Relaxed structures from a DFT study of Ge on As's site at the Ga core of the 90° Shockley partial in GaAs (F-43m)

They can include metastable forms and reference structures, such as a clean host or a free molecule. Learned potentials proposed many of the starting structures, and made any amorphous part.

The defect in the dipole's cell (As287Ga288Ge, charge +2, net moment 1 μB), relaxed in r2SCAN:
576
Lattice="19.6274 -19.6999 0.0151 21.968 19.6999 -0.0305 0 0 16.0337" pbc="T T T"
As 20.447 -16.822 0.012
Ga 22.729 -15.979 0.019
As 15.682 -13.54 0.013
As 22.623 -13.527 0.01
Ga 18 -12.712 0.014
Ga 24.895 -12.656 0.004
As 10.983 -10.267 0.024
As 17.97 -10.254 0.007
Ga 20.286 -9.432 0.005
As 20.324 -6.974 0
As 27.201 -6.97 -0.003
Ga 29.508 -6.189 0.016
Ga 8.658 -6.081 0.022
Ga 22.639 -6.146 -0.002
As 29.566 -3.734 0.008
As 8.662 -3.592 0.03
Ga 3.849 -2.87 0.022
Ga 1.151 0.426 0.014
As 35.449 2.821 0.004
As 7.598 3.023 0.014
Ga 23.456 3.712 -0.013
Ga 37.761 3.705 -0.01
As 16.662 6.132 -0.004
As 30.597 6.099 0.03
As 23.575 6.168 -0.007
Ga 32.937 6.945 0.001
Ga 18.969 6.961 -0.009
Ga 25.91 6.983 -0.001
As 12.137 9.429 -0.011
As 19.012 9.416 -0.002
As 25.96 9.449 -0.002
Ga 14.436 10.215 0.024
Ga 21.314 10.254 -0.008
Ga 28.291 10.276 0.011
As 21.291 12.714 -0.011
As 28.296 12.754 -0.002
Ga 16.698 13.465 -0.011
Ga 23.598 13.541 -0.011
As 23.505 16.002 -0.02
Ga 18.863 16.796 -0.02
As 3.528 -0.408 0.073
Ga 30.581 3.614 0.083
As 14.412 12.651 0.066
Ga 31.879 -3.012 0.214
Ga 7.854 0.624 0.154
As 32.436 -0.624 0.725
As 34.732 -0.618 1.74
Ga 10.887 0.672 1.803
As 12.276 -3.661 1.923
As 28.784 -0.471 1.943
As 14.974 -0.398 1.927
Ga 24.305 0.431 1.924
As 16.992 -16.821 2.011
Ga 19.292 -15.983 2.018
As 19.172 -13.533 2.014
As 26.033 -13.452 2.008
Ga 14.472 -12.758 2.018
Ga 21.472 -12.706 2.015
As 14.469 -10.278 2.013
As 21.439 -10.254 2.007
As 28.302 -10.22 1.994
Ga 30.618 -9.49 2.002
Ga 9.816 -9.411 2.031
Ga 16.801 -9.443 2.014
Ga 23.736 -9.419 2.007
As 30.61 -7.067 2.006
As 16.843 -6.975 2.013
As 23.768 -6.97 2.001
As 9.839 -6.919 2.027
Ga 19.177 -6.156 2.005
Ga 26.071 -6.159 1.998
Ga 12.197 -6.125 1.977
As 5.074 -3.657 2.028
As 19.298 -3.695 2.004
As 26.164 -3.706 1.992
Ga 35.115 -3.036 2.006
Ga 21.634 -2.859 1.992
Ga 28.47 -2.926 2.009
Ga 7.412 -2.805 2.046
Ga 14.663 -2.85 1.977
As 21.944 -0.41 1.97
Ga 17.338 0.406 1.962
Ga 39.295 0.429 1.965
As 4.236 2.888 2.014
As 17.66 2.852 1.985
As 24.618 2.875 1.979
As 10.87 3.069 1.997
Ga 34.156 3.566 2.009
Ga 19.982 3.691 1.984
Ga 26.996 3.669 1.992
Ga 6.457 3.826 2.029
Ga 13.199 3.774 1.984
As 20.107 6.146 1.994
As 27.079 6.137 1.997
As 34.101 6.064 1.996
As 13.247 6.205 1.995
Ga 29.43 6.935 2.039
Ga 15.556 6.969 2.002
Ga 22.422 6.985 1.995
Ga 8.69 7.059 1.966
As 15.576 9.407 2.02
As 22.472 9.444 1.997
As 29.462 9.423 2.015
Ga 17.869 10.232 2.002
Ga 24.791 10.272 1.998
As 17.839 12.682 2.003
As 24.781 12.737 1.994
Ga 20.126 13.519 1.993
Ga 27.104 13.572 2
As 20.023 15.975 1.982
Ga 22.305 16.813 1.98
As 21.994 19.273 1.974
Ga 32.898 -6.296 2.113
Ga 4.683 0.452 2.076
As 31.705 2.77 2.136
As 32.861 -3.867 2.239
As 7.128 -0.328 2.25
Ga 31.031 0.397 2.45
As 11.684 -0.403 3.822
Ga 11.152 -2.828 3.939
As 38.098 -0.433 3.911
Ga 27.634 0.407 3.897
Ga 35.708 0.412 3.877
As 20.44 -16.825 4.022
Ga 22.72 -15.982 4.039
As 15.679 -13.552 4.017
As 22.614 -13.535 4.021
Ga 17.999 -12.722 4.016
Ga 24.892 -12.687 4.03
As 10.983 -10.277 4.029
As 17.973 -10.264 4.012
As 24.859 -10.249 4.014
Ga 27.153 -9.45 4.004
Ga 13.312 -9.423 4.018
Ga 20.288 -9.438 4.011
As 20.327 -6.982 4.004
As 27.157 -7.023 4.004
As 13.34 -6.941 4.008
Ga 29.47 -6.323 4.009
Ga 15.685 -6.125 4.014
Ga 22.638 -6.147 4.003
Ga 8.674 -6.039 4.035
As 29.463 -3.91 3.997
As 36.25 -3.768 4.028
As 15.78 -3.653 4.019
As 22.754 -3.693 3.994
As 8.69 -3.526 4.048
Ga 3.812 -2.882 4.018
Ga 18.151 -2.856 4.003
Ga 25.068 -2.868 3.991
As 3.476 -0.422 4.016
As 18.421 -0.405 4.007
As 25.329 -0.416 3.964
Ga 1.146 0.425 3.99
Ga 14.008 0.421 4.004
Ga 20.8 0.421 3.982
As 28.138 2.829 4.019
As 14.264 2.875 3.975
As 21.118 2.868 3.984
As 35.421 2.852 3.995
As 7.544 3.032 4.034
Ga 16.569 3.689 3.995
Ga 23.46 3.701 3.983
Ga 37.76 3.692 3.979
Ga 9.789 3.911 4.033
As 16.668 6.14 4.006
As 23.579 6.161 3.993
As 9.822 6.314 3.979
Ga 32.938 6.93 4.009
Ga 12.135 7.028 4.002
Ga 18.973 6.962 3.999
Ga 25.914 6.981 3.997
As 19.011 9.413 4.002
As 12.133 9.452 4.005
As 25.965 9.451 3.999
Ga 14.444 10.199 4.033
Ga 21.311 10.25 4.001
Ga 28.297 10.285 4.011
As 21.283 12.706 3.997
As 28.308 12.771 4.003
Ga 16.698 13.482 4.015
Ga 23.586 13.53 3.994
As 23.48 15.987 3.985
Ga 18.866 16.815 3.978
Ga 30.564 3.606 4.131
As 30.591 6.091 4.072
As 14.43 12.626 4.075
Ga 31.673 -3.038 4.241
Ga 8.072 0.661 4.38
As 31.153 -0.636 4.769
Ga 10.273 0.637 5.478
As 28.845 -0.617 5.756
As 34.791 -0.482 5.926
Ga 39.267 0.415 5.928
As 10.927 2.964 5.944
As 16.964 -16.833 6.018
Ga 19.271 -15.998 6.025
As 19.161 -13.545 6.024
As 26.03 -13.478 6.043
Ga 14.511 -12.72 6.025
Ga 21.462 -12.716 6.026
As 14.491 -10.255 6.016
As 21.43 -10.263 6.018
As 28.299 -10.216 6.014
Ga 30.612 -9.471 6.027
Ga 9.816 -9.416 6.033
Ga 16.818 -9.432 6.014
Ga 23.726 -9.428 6.017
As 16.858 -6.971 6.004
As 23.755 -6.981 6.01
As 30.609 -7.043 6.034
As 9.83 -6.923 6.035
Ga 19.188 -6.151 6.006
Ga 26.057 -6.185 6.008
Ga 12.176 -6.083 6.017
As 5.005 -3.711 6.022
As 19.31 -3.694 5.995
As 26.126 -3.742 6.004
As 12.227 -3.591 6.021
Ga 28.427 -3.02 5.981
Ga 21.642 -2.858 5.997
Ga 35.092 -2.945 6.016
Ga 7.304 -2.829 6.03
Ga 14.634 -2.798 6.04
As 21.933 -0.409 5.985
Ga 17.292 0.417 6.041
Ga 24.267 0.442 5.979
As 4.216 2.882 6.031
As 17.678 2.86 6
As 24.596 2.884 5.997
Ga 13.219 3.744 5.988
Ga 19.998 3.689 5.993
Ga 26.959 3.695 5.994
Ga 34.237 3.681 6.038
As 20.112 6.146 6.002
As 34.155 6.142 6.012
As 13.252 6.183 5.992
As 27.066 6.155 6.009
Ga 15.555 6.97 6.015
Ga 22.426 6.975 5.999
Ga 29.413 6.961 6.047
Ga 8.682 7.059 5.997
As 15.577 9.408 6.035
As 22.467 9.432 6.003
As 29.454 9.438 6.023
Ga 17.874 10.224 6.008
Ga 24.783 10.25 6.004
As 17.849 12.669 6.007
As 24.755 12.71 6
Ga 20.128 13.528 6
Ga 27.07 13.531 6.001
As 20.022 15.986 5.988
Ga 22.305 16.822 5.989
As 22 19.283 5.965
Ga 32.907 -6.285 6.089
As 6.731 -0.415 6.118
As 14.893 -0.341 6.147
Ga 4.461 0.423 6.07
Ga 6.461 3.786 6.054
As 32.876 -3.853 6.169
As 31.907 2.82 6.15
Ga 32.559 0.441 6.456
As 10.152 -0.409 7.705
Ga 10.821 -2.802 7.928
As 25.483 -0.411 7.921
Ga 27.883 0.422 7.888
Ga 35.946 0.386 7.883
As 20.427 -16.828 8.036
Ga 22.707 -15.985 8.039
As 15.684 -13.548 8.03
As 22.616 -13.531 8.033
Ga 18.001 -12.718 8.029
Ga 24.891 -12.661 8.031
As 10.982 -10.268 8.04
As 17.973 -10.259 8.02
As 24.874 -10.22 8.023
Ga 13.315 -9.434 8.019
Ga 20.288 -9.433 8.021
Ga 27.171 -9.401 8.013
As 13.358 -6.957 7.998
As 20.328 -6.975 8.012
As 27.199 -6.962 8.017
Ga 15.705 -6.151 8.009
Ga 29.509 -6.189 8.031
Ga 8.598 -6.139 8.038
Ga 22.64 -6.141 8.013
As 36.243 -3.793 8.005
As 8.511 -3.677 8.04
As 15.825 -3.691 7.996
As 22.761 -3.682 8.003
As 29.567 -3.733 8.025
Ga 3.816 -2.875 8.037
Ga 18.184 -2.872 8.003
Ga 25.079 -2.852 8.002
As 18.495 -0.424 7.994
As 38.25 -0.438 7.972
Ga 1.11 0.417 8.049
Ga 20.824 0.424 7.986
As 35.449 2.818 8.022
As 7.624 2.886 8.007
As 21.121 2.871 8.003
As 28.172 2.858 7.977
As 14.353 3.004 8.004
Ga 23.456 3.708 8.003
Ga 37.762 3.698 8.008
Ga 9.853 3.813 7.951
Ga 16.637 3.757 8.005
As 30.596 6.098 8.046
As 9.83 6.239 7.974
As 16.706 6.189 8.016
As 23.571 6.162 8.009
Ga 32.937 6.943 8.017
Ga 12.133 7.002 7.993
Ga 19.002 6.994 8.009
Ga 25.904 6.971 8.016
As 12.134 9.427 8.002
As 19.025 9.439 8.016
As 25.944 9.432 8.014
Ga 14.435 10.215 8.04
Ga 28.271 10.247 8.028
Ga 21.323 10.264 8.008
As 21.287 12.718 8.007
As 28.249 12.713 8.013
Ga 16.699 13.467 8.006
Ga 23.59 13.537 8.006
As 23.483 15.993 7.999
Ga 18.867 16.797 7.998
As 3.453 -0.422 8.109
Ga 7.876 0.406 8.095
Ga 30.58 3.614 8.098
As 14.412 12.652 8.083
Ga 31.881 -3.013 8.23
Ga 13.859 0.625 8.237
As 32.439 -0.624 8.741
Ga 11.622 0.649 9.294
As 34.735 -0.619 9.758
As 12.239 -3.575 9.884
Ga 24.315 0.433 9.937
As 10.969 2.964 9.917
As 16.987 -16.824 10.035
Ga 19.286 -15.986 10.041
As 19.169 -13.535 10.034
As 26.042 -13.497 10.016
Ga 14.472 -12.764 10.032
Ga 21.468 -12.706 10.032
As 14.473 -10.286 10.021
As 21.437 -10.253 10.025
As 28.3 -10.226 10.006
Ga 16.805 -9.45 10.024
Ga 30.615 -9.49 10.015
Ga 9.819 -9.41 10.047
Ga 23.733 -9.414 10.024
As 30.609 -7.067 10.022
As 16.851 -6.984 10.017
As 23.766 -6.965 10.018
As 9.836 -6.916 10.032
Ga 19.183 -6.159 10.017
Ga 26.07 -6.153 10.017
Ga 12.183 -6.07 9.968
As 5.034 -3.681 10.047
As 19.312 -3.699 10.01
As 26.162 -3.7 10.009
Ga 35.116 -3.037 10.025
Ga 21.644 -2.855 10.005
Ga 28.47 -2.925 10.024
Ga 14.679 -2.829 9.981
As 28.781 -0.469 9.957
As 15.159 -0.407 10.028
As 21.96 -0.407 9.978
Ga 17.464 0.415 10.029
Ga 39.294 0.427 10.002
As 4.236 2.878 10.025
As 17.698 2.869 10.011
As 24.62 2.877 9.998
Ga 34.155 3.564 10.025
Ga 20.007 3.7 10.013
Ga 26.997 3.67 10.01
Ga 6.483 3.762 9.97
Ga 13.213 3.845 9.975
As 27.08 6.138 10.015
As 34.099 6.063 10.013
As 20.12 6.154 10.014
As 13.27 6.257 10.012
Ga 15.577 6.997 10.02
Ga 22.43 6.987 10.015
Ga 8.687 7.051 9.962
As 15.586 9.429 10.039
As 22.471 9.444 10.015
As 29.462 9.422 10.032
Ga 17.878 10.246 10.022
Ga 24.787 10.265 10.017
As 17.843 12.692 10.023
As 24.767 12.727 10.014
Ga 20.13 13.525 10.014
Ga 27.085 13.553 10.02
As 20.024 15.978 10.005
Ga 22.306 16.815 10.007
As 21.993 19.273 10.027
Ga 32.898 -6.296 10.13
Ga 7.354 -2.829 10.087
Ga 4.633 0.435 10.096
Ga 29.431 6.935 10.057
As 7.021 -0.367 10.231
As 31.703 2.77 10.152
As 32.862 -3.867 10.256
Ga 31.029 0.397 10.464
As 11.639 -0.348 11.627
Ga 11.173 -2.779 11.947
As 38.091 -0.433 11.939
Ga 27.635 0.408 11.914
Ga 35.702 0.412 11.898
Ga 9.861 3.873 11.914
As 20.448 -16.824 12.043
Ga 22.729 -15.982 12.041
As 15.677 -13.552 12.034
As 22.617 -13.535 12.037
Ga 17.996 -12.722 12.034
Ga 24.897 -12.695 12.021
As 10.983 -10.277 12.045
As 17.972 -10.264 12.028
As 24.862 -10.254 12.023
Ga 27.154 -9.452 12.015
Ga 13.312 -9.423 12.014
Ga 20.287 -9.438 12.027
As 20.327 -6.981 12.021
As 27.157 -7.024 12.02
As 13.344 -6.942 11.983
Ga 29.469 -6.323 12.025
Ga 15.695 -6.145 12.016
Ga 22.637 -6.144 12.02
Ga 8.683 -6.043 12.045
As 29.461 -3.911 12.013
As 36.249 -3.767 12.049
As 15.805 -3.682 12.003
As 22.755 -3.69 12.012
As 8.712 -3.531 12.045
Ga 18.175 -2.868 12.011
Ga 25.069 -2.864 12.01
As 18.524 -0.422 12.045
As 25.33 -0.413 11.983
Ga 1.165 0.426 12.042
Ga 13.999 0.418 12.001
Ga 20.869 0.422 12.015
As 28.138 2.83 12.038
As 14.259 2.881 11.968
As 21.133 2.873 12.015
As 35.419 2.852 12.014
As 7.601 3.023 12.007
Ga 16.566 3.689 12.006
Ga 23.47 3.706 12.008
Ga 37.757 3.693 11.999
As 16.673 6.142 12.022
As 23.585 6.166 12.015
As 9.838 6.286 11.956
Ga 32.937 6.931 12.026
Ga 12.138 7.044 12.009
Ga 18.977 6.965 12.016
Ga 25.918 6.985 12.017
As 19.015 9.416 12.021
As 12.131 9.464 12.023
As 25.968 9.454 12.018
Ga 21.314 10.253 12.02
Ga 28.301 10.288 12.028
As 21.287 12.709 12.018
As 28.313 12.774 12.018
Ga 16.699 13.483 12.035
Ga 23.591 13.533 12.018
As 23.488 15.991 12.013
Ga 18.866 16.816 12.001
Ga 3.824 -2.882 12.051
As 3.509 -0.421 12.082
Ga 30.563 3.607 12.148
As 30.591 6.092 12.09
Ga 14.445 10.204 12.051
As 14.43 12.63 12.094
Ga 8.08 0.645 12.237
Ga 31.672 -3.039 12.258
As 31.15 -0.636 12.784
Ga 10.496 0.663 13.535
As 28.844 -0.618 13.773
As 34.783 -0.483 13.943
As 10.898 3.034 13.925
As 16.969 -16.828 14.037
Ga 19.278 -15.994 14.043
As 19.161 -13.541 14.042
As 26.043 -13.465 14.038
Ga 14.509 -12.715 14.038
Ga 21.463 -12.714 14.04
As 21.43 -10.261 14.035
As 14.487 -10.25 14.024
As 28.307 -10.227 14.02
Ga 30.614 -9.467 14.046
Ga 16.816 -9.434 14.03
Ga 23.727 -9.429 14.026
As 16.856 -6.975 14.02
As 23.753 -6.983 14.026
As 9.846 -6.919 14.046
Ga 19.186 -6.156 14.024
Ga 26.057 -6.188 14.025
Ga 12.201 -6.116 14.001
As 5.062 -3.679 14.046
As 19.312 -3.701 14.016
As 26.124 -3.744 14.022
As 12.274 -3.647 13.987
Ga 28.425 -3.021 13.999
Ga 14.662 -2.861 14.017
Ga 21.646 -2.861 14.019
Ga 35.088 -2.945 14.034
As 21.959 -0.413 14.026
Ga 17.351 0.41 14.031
Ga 24.284 0.443 14.01
Ga 39.265 0.42 13.951
As 4.248 2.891 14.035
As 17.661 2.855 14.017
As 24.603 2.886 14.02
Ga 19.989 3.69 14.016
Ga 26.964 3.698 14.015
Ga 6.484 3.807 14.016
Ga 13.213 3.756 13.972
As 20.11 6.146 14.021
As 34.154 6.144 14.029
As 13.249 6.192 14.002
As 27.07 6.159 14.029
Ga 8.703 7.044 13.981
Ga 15.554 6.969 14.027
Ga 22.427 6.98 14.019
As 22.473 9.439 14.022
As 29.458 9.444 14.041
Ga 17.874 10.222 14.025
Ga 24.793 10.263 14.023
As 17.85 12.668 14.026
As 24.777 12.727 14.019
Ga 20.129 13.528 14.019
Ga 27.099 13.553 14.023
As 20.025 15.987 14.008
Ga 22.31 16.823 14.012
As 22 19.282 13.995
Ga 9.82 -9.413 14.051
As 30.608 -7.041 14.053
Ga 32.906 -6.284 14.107
Ga 7.404 -2.859 14.065
As 14.973 -0.408 14.063
Ga 4.591 0.447 14.09
Ga 34.235 3.683 14.056
Ga 29.415 6.965 14.067
As 15.577 9.407 14.053
As 32.873 -3.852 14.187
As 6.976 -0.396 14.167
As 31.906 2.821 14.167
Ga 32.553 0.441 14.474
Ge 11.181 -0.359 15.689
As 25.49 -0.415 15.949
Ga 27.888 0.42 15.91
Ga 35.938 0.388 15.898
As 24.877 -10.217 16.033
Ga 13.319 -9.438 16.034
Ga 27.178 -9.412 16.024
As 13.359 -6.968 16.011
Ga 15.704 -6.157 16.028
As 36.24 -3.794 16.02
As 15.821 -3.698 16.018
As 22.759 -3.687 16.026
Ga 18.178 -2.88 16.021
Ga 25.078 -2.855 16.021
Ga 11.059 -2.785 15.974
As 18.483 -0.431 16.018
As 38.238 -0.44 15.984
Ga 20.817 0.422 16.011
Ga 13.706 0.46 15.99
As 14.22 2.883 16.002
As 21.117 2.869 16.02
As 28.175 2.857 15.996
Ga 16.547 3.679 16.019
Ga 9.861 3.859 15.969
As 9.832 6.272 15.993
Ga 12.143 7.005 16.012
